Calculated properties

compound; space group; functional; result
intermetallic CaLaGa3; Cmcm; r²SCAN; "V_zz(Ca) -0.96 ×10²¹ V/m²; EFG asymmetry parameter η at the Ca site 0.48; magnitude of e²qQ/h at the Ca site 0.948 MHz; highest NQR transition frequency for Ca 0.198 MHz; V_zz(La) -3.02 ×10²¹ V/m²; EFG asymmetry parameter η at the La site 0.17"
Ti4InAsN2; P-6m2; r²SCAN; "V_zz(In) -23.9 ×10²¹ V/m²; EFG asymmetry parameter η at the In site 0.00; magnitude of e²qQ/h at the In site 446 MHz; highest NQR transition frequency for In 74.4 MHz; V_zz(As) -8.36 ×10²¹ V/m²; EFG asymmetry parameter η at the As site 0.00"
intermetallic ZrNb3Fe8; R3m; r²SCAN; "V_zz(Zr) 0.12 ×10²¹ V/m²; EFG asymmetry parameter η at the Zr site 0.00; magnitude of e²qQ/h at the Zr site 0.516 MHz; highest NQR transition frequency for Zr 0.155 MHz"
intermetallic Mo2RhPt6; C2/m; r²SCAN; "V_zz(Mo) -1.78 ×10²¹ V/m²; EFG asymmetry parameter η at the Mo site 0.55; magnitude of e²qQ/h at the Mo site 0.944 MHz; highest NQR transition frequency for Mo 0.269 MHz; V_zz(Rh) -5.47 ×10²¹ V/m²; EFG asymmetry parameter η at the Rh site 0.37"
Hf3Al; Pm-3m; r²SCAN; "V_zz(Hf) -7.38 ×10²¹ V/m²; EFG asymmetry parameter η at the Hf site 0.00; magnitude of e²qQ/h at the Hf site 601 MHz; highest NQR transition frequency for Hf 129 MHz; V_zz(Al) 0.00 ×10²¹ V/m²"
barium hafnium oxide Ba6HfO8; Fm-3m; r²SCAN; "V_zz(Ba) 19.2 ×10²¹ V/m²; EFG asymmetry parameter η at the Ba site 0.66; magnitude of e²qQ/h at the Ba site 109 MHz; highest NQR transition frequency for Ba 58.6 MHz; V_zz(Hf) 0.00 ×10²¹ V/m²"
magnesium platinum germanide MgPt5Ge; P4/mmm; r²SCAN; "V_zz(Mg) -0.11 ×10²¹ V/m²; EFG asymmetry parameter η at the Mg site 0.00; magnitude of e²qQ/h at the Mg site 0.507 MHz; highest NQR transition frequency for Mg 0.152 MHz; V_zz(Ge) 1.29 ×10²¹ V/m²; EFG asymmetry parameter η at the Ge site 0.00"
In2GaF5; I4mm; r2SCAN+rVV10; "V_zz(In) -3.34 ×10²¹ V/m²; EFG asymmetry parameter η at the In site 0.32; magnitude of e²qQ/h at the In site 62.3 MHz; highest NQR transition frequency for In 10.3 MHz; V_zz(Ga) 1.50 ×10²¹ V/m²; EFG asymmetry parameter η at the Ga site 0.00"
Lu(OH)2Cl; P21/m; r2SCAN+rVV10; "V_zz(Lu) 16.0 ×10²¹ V/m²; EFG asymmetry parameter η at the Lu site 0.04; magnitude of e²qQ/h at the Lu site 1348 MHz; highest NQR transition frequency for Lu 289 MHz; V_zz(Cl) -5.50 ×10²¹ V/m²; EFG asymmetry parameter η at the Cl site 0.52"
MgV3O8; P21/c; r2SCAN+U; "V_zz(Mg) 1.61 ×10²¹ V/m²; EFG asymmetry parameter η at the Mg site 0.67; magnitude of e²qQ/h at the Mg site 7.73 MHz; highest NQR transition frequency for Mg 2.16 MHz"
manganese rhodium germanide MnRhGe; P63/mmc; r²SCAN; "V_zz(Ge) 12.2 ×10²¹ V/m²; EFG asymmetry parameter η at the Ge site 0.00; magnitude of e²qQ/h at the Ge site 57.6 MHz; highest NQR transition frequency for Ge 9.60 MHz"
intermetallic Y2NiIrAl; Imm2; r²SCAN; "V_zz(Al) 3.31 ×10²¹ V/m²; EFG asymmetry parameter η at the Al site 0.61; magnitude of e²qQ/h at the Al site 11.7 MHz; highest NQR transition frequency for Al 3.31 MHz"
Nb3TeS; P21/m; r²SCAN; "V_zz(Te) 8.62 ×10²¹ V/m²; EFG asymmetry parameter η at the Te site 0.77; V_zz(S) 1.33 ×10²¹ V/m²; EFG asymmetry parameter η at the S site 0.60; magnitude of e²qQ/h at the S site 2.23 MHz; highest NQR transition frequency for S 1.18 MHz"
intermetallic MoMnIr6; P4/mmm; r²SCAN; "V_zz(Mo) -1.26 ×10²¹ V/m²; EFG asymmetry parameter η at the Mo site 0.00; magnitude of e²qQ/h at the Mo site 0.671 MHz; highest NQR transition frequency for Mo 0.201 MHz; V_zz(Mn) -1.08 ×10²¹ V/m²; EFG asymmetry parameter η at the Mn site 0.00"
Tl2CuCl2F2; Cmce; r2SCAN+U+rVV10; "V_zz(Cl) 9.69 ×10²¹ V/m²; EFG asymmetry parameter η at the Cl site 0.19; magnitude of e²qQ/h at the Cl site 19.2 MHz; highest NQR transition frequency for Cl 9.63 MHz; V_zz(F) 9.97 ×10²¹ V/m²; EFG asymmetry parameter η at the F site 0.33"
lanthanum nickel silicide LaNiSi; P63/mmc; r²SCAN; "V_zz(La) -12.8 ×10²¹ V/m²; EFG asymmetry parameter η at the La site 0.00; magnitude of e²qQ/h at the La site 63.7 MHz; highest NQR transition frequency for La 13.7 MHz; V_zz(Ni) 2.83 ×10²¹ V/m²; EFG asymmetry parameter η at the Ni site 0.00"
Ag4Te2SeS5; Amm2; r2SCAN+rVV10; "V_zz(Te) -38.8 ×10²¹ V/m²; EFG asymmetry parameter η at the Te site 0.74; V_zz(Se) 18.8 ×10²¹ V/m²; EFG asymmetry parameter η at the Se site 0.24"
copper iron rhodium oxide CuFeRhO4; P4122; r2SCAN+U; "V_zz(Cu) -18.2 ×10²¹ V/m²; EFG asymmetry parameter η at the Cu site 0.03; magnitude of e²qQ/h at the Cu site 96.9 MHz; highest NQR transition frequency for Cu 48.5 MHz; V_zz(Fe) 2.20 ×10²¹ V/m²; EFG asymmetry parameter η at the Fe site 0.71"
intermetallic LaCoIn; C2/m; r²SCAN; "V_zz(La) -7.26 ×10²¹ V/m²; EFG asymmetry parameter η at the La site 0.76; magnitude of e²qQ/h at the La site 36.1 MHz; highest NQR transition frequency for La 7.27 MHz; V_zz(Co) 5.73 ×10²¹ V/m²; EFG asymmetry parameter η at the Co site 0.78"
rubidium yttrium bismuth selenide Rb2YBiSe4; P2/m; r2SCAN+rVV10; "V_zz(Y) 1.62 ×10²¹ V/m²; EFG asymmetry parameter η at the Y site 0.02; V_zz(Bi) 4.40 ×10²¹ V/m²; EFG asymmetry parameter η at the Bi site 0.49; magnitude of e²qQ/h at the Bi site 44.9 MHz; highest NQR transition frequency for Bi 7.34 MHz"
AgCo2Se4; Fd-3m; r²SCAN; "V_zz(Ag) 0.00 ×10²¹ V/m²; V_zz(Co) -0.52 ×10²¹ V/m²; EFG asymmetry parameter η at the Co site 0.00; magnitude of e²qQ/h at the Co site 5.27 MHz; highest NQR transition frequency for Co 1.13 MHz; V_zz(Se) 3.69 ×10²¹ V/m²"
titanium palladium arsenide Ti2PdAs2; P63/mmc; r²SCAN; "V_zz(Ti) -0.74 ×10²¹ V/m²; EFG asymmetry parameter η at the Ti site 0.00; magnitude of e²qQ/h at the Ti site 4.41 MHz; highest NQR transition frequency for Ti 0.945 MHz"
EuCrF6; Fm-3m; r2SCAN+U; "V_zz(Cr) 0.62 ×10²¹ V/m²; EFG asymmetry parameter η at the Cr site 0.00; magnitude of e²qQ/h at the Cr site 2.24 MHz; highest NQR transition frequency for Cr 1.12 MHz; V_zz(F) 9.61 ×10²¹ V/m²; EFG asymmetry parameter η at the F site 0.05"
BaZn4Ga2; Cmmm; r²SCAN; "V_zz(Ba) 1.78 ×10²¹ V/m²; EFG asymmetry parameter η at the Ba site 0.95; magnitude of e²qQ/h at the Ba site 10.1 MHz; highest NQR transition frequency for Ba 5.79 MHz; V_zz(Ga) 4.06 ×10²¹ V/m²; EFG asymmetry parameter η at the Ga site 0.13"
scandium zinc tin nitride Sc4ZnSnN2; P-6m2; r²SCAN; "V_zz(Zn) -10.1 ×10²¹ V/m²; EFG asymmetry parameter η at the Zn site 0.00; magnitude of e²qQ/h at the Zn site 29.7 MHz; highest NQR transition frequency for Zn 8.90 MHz; V_zz(Sn) -32.6 ×10²¹ V/m²; EFG asymmetry parameter η at the Sn site 0.00"
intermetallic Ba2Sr3Al6; P-6m2; r²SCAN; "V_zz(Ba) -3.05 ×10²¹ V/m²; EFG asymmetry parameter η at the Ba site 0.00; magnitude of e²qQ/h at the Ba site 17.4 MHz; highest NQR transition frequency for Ba 8.70 MHz"
intermetallic Sr2Ir4InGa3; P-4m2; r²SCAN; "V_zz(Sr) 0.74 ×10²¹ V/m²; EFG asymmetry parameter η at the Sr site 0.46; magnitude of e²qQ/h at the Sr site 5.48 MHz; highest NQR transition frequency for Sr 0.898 MHz; V_zz(In) -1.49 ×10²¹ V/m²; EFG asymmetry parameter η at the In site 0.00"
LaTeF; P63/mmc; r²SCAN; "V_zz(La) 10.0 ×10²¹ V/m²; EFG asymmetry parameter η at the La site 0.00; magnitude of e²qQ/h at the La site 50.0 MHz; highest NQR transition frequency for La 10.7 MHz; V_zz(Te) 9.00 ×10²¹ V/m²; EFG asymmetry parameter η at the Te site 0.00"
RbYSiO4; P21/m; r²SCAN; "V_zz(Rb) 4.08 ×10²¹ V/m²; EFG asymmetry parameter η at the Rb site 0.98; magnitude of e²qQ/h at the Rb site 13.2 MHz; highest NQR transition frequency for Rb 7.57 MHz; V_zz(Y) 7.53 ×10²¹ V/m²; EFG asymmetry parameter η at the Y site 0.31"
MoP (molybdenum phosphide); I41md; r²SCAN; "V_zz(Mo) -2.41 ×10²¹ V/m²; EFG asymmetry parameter η at the Mo site 0.88; magnitude of e²qQ/h at the Mo site 1.28 MHz; highest NQR transition frequency for Mo 0.346 MHz; V_zz(P) -1.12 ×10²¹ V/m²; EFG asymmetry parameter η at the P site 0.75"
sodium yttrium actinium fluoride Na2YAcF8; I-4m2; r²SCAN; "V_zz(Y) 0.134 ×10²¹ V/m²; EFG asymmetry parameter η at the Y site 0.00; V_zz(Ac) -10.8 ×10²¹ V/m²; EFG asymmetry parameter η at the Ac site 0.00; V_zz(F) 2.14 ×10²¹ V/m²; EFG asymmetry parameter η at the F site 0.26"
ordered Cs0.5Li0.5Br; P4/nmm; r2SCAN+rVV10; "V_zz(Cs) 2.60 ×10²¹ V/m²; EFG asymmetry parameter η at the Cs site 0.00; magnitude of e²qQ/h at the Cs site 0.215 MHz; highest NQR transition frequency for Cs 0.046 MHz; V_zz(Li) -0.012 ×10²¹ V/m²; EFG asymmetry parameter η at the Li site 0.00"